DFT results

With rMS-RPBEl, we obtain for orthorhombic CaRh2B2 (010) in Fddd (6.9 Å thick film) a work function of 3.95 eV.
With PBEsol+D3(BJ), we obtain for tetragonal Cs2MgSnTe4 in I-42m a hole mass (harmonic mean over directions) of 0.528 m_e.
Calculations on a neutral V_Cs center in rhombohedral CsBeBr3 in R3m (35-atom supercell, elemental reference states) with DFT-PBEsol yield a formation energy of 5.02 eV.
With DFT (r2SCAN), we obtain for the (100) surface of HfZr2Ga2 in P4/mbm (3.6 Å film) a work function of 3.80 eV.
With DFT (r2SCAN), we obtain for tetragonal SrAg2Zn2 (100) in P4/nmm (6.7 Å thick film) a work function of 3.44 eV.
Calculations on a neutral Nb vacancy (site 3 of 5) in TaNb7AsP7 in P2 (32-atom cell) with DFT (r2SCAN) yield a density of states within about 0.4 eV of the Fermi level of 0.392 states/eV per atom.
Calculations on cubic TaNb3B4 in Pm-3m with PBEsol+DMFT yield a largest lasting moment of a d shell in the paramagnet of 0.000 μB, a largest instantaneous moment of a d shell of 1.637 μB and a mass enhancement of the quasiparticles of 1.036.
Calculations on a neutral V_Rh center in trigonal Y3Rh2AuZn3 in P31m (27-atom supercell, elemental reference states) with hybrid DFT (HSE06) (remark: doubtful: it includes the strain energy of another functional's geometry) yield a formation energy of 2.03 eV.
With r²SCAN+D3(BJ), we obtain for tetragonal Ge4SiC in I-4m2 a density of states within about 0.4 eV of the Fermi level of 0.063 states/eV per atom.
Calculations on a neutral v_Al center in tetragonal TiVAl2 in I4/mmm (36-atom supercell) with DFT-PBEsol yield a density of states within about 0.4 eV of the Fermi level of 0.782 states/eV per atom.
Calculations on a neutral Si_i center in orthorhombic Si7C5Ge2 in Imm2 (28-atom supercell, elemental reference states) with hybrid DFT (HSE06) (remark: doubtful: it includes the strain energy of another functional's geometry) yield a formation energy of 2.99 eV.
Calculations on a Cd_Mn center in orthorhombic MnBiO4 in Cmmm (1 out of 4) with DFT-PBEsol yield a density of states within about 0.4 eV of the Fermi level of 0.235 states/eV per atom, a spin polarisation near the Fermi level of 15.75 %, a net spin moment of the cell of 8.903 μB and a largest spin moment on one atom of 2.692 μB.
Calculations on a (110) film of RuPtP (about 8 Å thick, with Ir for the outermost Pt) with v2-sregTM yield a theoretical band gap of 0.00 eV.
Calculations on orthorhombic MgZnTe2 in Fdd2 with hybrid DFT (HSE06) yield a hole mass (harmonic mean over directions) of 0.327 m_e.
With hybrid DFT (HSE06), we obtain for orthorhombic silver aluminate (100) in Pna21 (13.4 Å thick film) a theoretical band gap of 1.91 eV. Measurements on bulk AgAlO2 (orthorhombic β, Pna21) find a band gap of 2.95 eV.
Calculations on monoclinic Mg2CdSe3 (010) in Cc (12.7 Å thick film) with DFT (LDA) (remark: doubtful: it includes the strain energy of another functional's geometry) yield a surface energy of 0.55 J/m².